Simulation summary

compound  theory  remark  result
phosphorus impurity occupying silicon site 1 in plane 1, surrounded by 4 Si, at an amorphous Zr0.50Si0.50 contact on silicon (sample 3)  r2SCAN (VASP, relaxed)  -  segregation energy from the bulk -0.616 eV; shift of the electron barrier -0.116 eV; volume added by the dopant 0.776 Å³
Si⁰–Si²⁺–O hop of one boron atom at a rough Si(001)–SiO2 boundary (no. 55, with Si–Si = 2.44 Å and Si–O–Si = 160°)  PET-MAD (a learned potential)  -  energy change in the hop 0.0475 eV; migration barrier 0.707 eV
Si hopping along O-Si⁴⁺-O at a Si(111)/SiO2 interface, model A (around 1: Si-O-Si 117° and 117°)  PET-MAD (a learned potential)  -  formation energy relative to the atom in crystalline Si 3.83 eV; migration barrier 0.82 eV
O/Na(1 ML)/Pb(111) (ε = +3%)  PET-MAD (a learned potential)  -  O adsorption energy at 1/4 ML -3.90 eV; O adsorption energy from 1/4 to 1/2 ML -2.79 eV; O adsorption energy from 1/2 to 1 ML -4.03 eV; upright O vibration at 1/4 ML 310 cm⁻¹
insertion of Ge(NH2)(CH3) into the H3C–SiH3 bond  OrbMol (a learned potential, on PBE0 structures)  -  insertion barrier 131.66 kJ/mol; reaction energy -74.14 kJ/mol
a Σ3(112) grain boundary in W with C in hole 1 and Cl for its roomy atom, in a 2-fold cell  PET-MAD (a learned potential)  -  segregation energy per defect -1.53 eV; excess volume 1.02 Å
Si-site Sb at the junction of amorphous Ti0.50Si0.50 with Si (sample no. 17, layer 2, site no. 4, local environment: 3 Ti, 3 Si)  r2SCAN (VASP, relaxed)  -  segregation energy from the bulk -1.02 eV; shift of the electron barrier -0.218 eV; volume added by the dopant 11.8 Å³
P substituting for Si in atomic plane 5 of the interface between amorphous Ti0.33(Si,Ge)0.67 and Si0.5Ge0.5 (site 1, coordinated by 1 Ge and 3 Si, sample 4)  HSE06 (our DFT code, unrelaxed)  -  segregation energy from the bulk -0.0805 eV; shift of the electron barrier -0.921 eV
O/Pt/Au/Pt(111) at +3.3% strain  the mean of r2SCAN and BEEF-vdW  -  O adsorption energy at 1/4 ML -1.36 eV; O adsorption energy from 1/4 to 1/2 ML -0.792 eV; O adsorption energy from 1/2 to 1 ML 0.476 eV; change in work function at 1/4 ML -0.07 eV; upright O vibration at 1/4 ML 411 cm⁻¹; energy of swapping the top two layers under oxygen 0.41 eV/atom
Mo Σ3(112) GB with interstitial C (site 3) and substitutional S (small-volume site) in a 2× supercell  DFT (r2SCAN)  -  segregation energy per defect -0.945 eV; boundary energy -0.564 J/m²; excess volume 0.675 Å; specific resistance 1.092 fΩ m²
Si hopping along Si³⁺-C(for Si³⁺)-O at a Si(001)/SiO2 interface, model B (entry 1: Si-Si 2.26 Å, Si-O-Si 123°) at +4.0% strain  PET-MAD (a learned potential)  -  formation energy relative to the atom in crystalline Si -1.38 eV; energy change in the hop 0.727 eV
a Σ3(112) grain boundary in Mo with C in hole 1, in a 3-fold cell  PET-MAD (a learned potential)  -  segregation energy per defect -1.25 eV; excess volume 0.197 Å
the insertion of SiH2 into H3Si-OH  HSE06 (Psi4)  -  binding energy of the complex 61.37 kJ/mol; insertion barrier -45.71 kJ/mol; reaction energy -229.18 kJ/mol
gallium impurity occupying germanium site 1 in plane 3, surrounded by 4 Ge, at an amorphous Ti0.50Ge0.50 contact on germanium (sample 2)  a tunnelling model on r2SCAN (VASP, relaxed)  -  log10 of the contact resistivity in Ω cm² -9.28
insertion of GaH into the H3Si–SH bond  CCSD(T) (Psi4, basis: jun-cc-pV(T+d)Z)  -  binding energy of the complex 18.49 kJ/mol; insertion barrier 61.22 kJ/mol; reaction energy -118.55 kJ/mol
C-doped Ru (10-14) GB (model 2, interstitial site 2)  r2SCAN (our DFT code, on a learned potential's structure)  -  specific resistance 0.4739 fΩ m²
oxygen on Y(0001)  PET-MAD (a learned potential)  -  O adsorption energy at 1/4 ML -7.25 eV; O adsorption energy from 1/4 to 1/2 ML -7.14 eV; O adsorption energy from 1/2 to 1 ML -7.31 eV; upright O vibration at 1/4 ML 357 cm⁻¹
arsenic impurity occupying silicon site 1 in plane 2, surrounded by 4 Si, at an amorphous Ti0.50Si0.50 contact on silicon (sample 14)  DFT (r2SCAN)  -  volume added by the dopant 2.49 Å³; energy left once the dopant is taken out 0.00060 eV; volume change left once the dopant is taken out, in size 0.013 Å³
oxygen on a monolayer of Pb on Pb on Tl(0001) at +4% strain  the mean of r2SCAN and BEEF-vdW  the structure didn't stay intact  O adsorption energy at 1/4 ML -1.50 eV; O adsorption energy from 1/4 to 1/2 ML -1.69 eV; O adsorption energy from 1/2 to 1 ML -1.74 eV; change in work function at 1/4 ML 0.13 eV; energy of swapping the top two layers under oxygen 0.00 eV/atom
CF2 inserting at F2Si in an F-capped Si2O2 ring  OrbMol (a learned potential, on PBE0 structures)  -  barrier 0.160 eV; reaction energy -1.747 eV
O-covered Re(0001) prepared by dosing 300 L of O2 at 600 K  kinetic Monte Carlo on PET-MAD (a learned potential)  -  oxygen coverage 0.85 ML
(11-23)-plane grain boundary in elemental Ru  PET-MAD (a learned potential)  -  boundary energy 1.62 J/m²; excess volume 0.303 Å
O hopping along Sn(for Si⁰)-Si²⁺-CH2(for O) at a Si(001)/SiO2 interface, model A (entry 10: Si-Si 2.37 Å, Si-O-Si 138°) at -5.0% strain  PET-MAD (a learned potential)  -  energy change in the hop 0.842 eV; migration barrier 3.43 eV
O2 on Ir(111) with 3/8 ML of preadsorbed O next to the pair  PET-MAD (a learned potential)  -  O2 dissociation barrier 0.00 eV; O2 dissociative adsorption energy -3.90 eV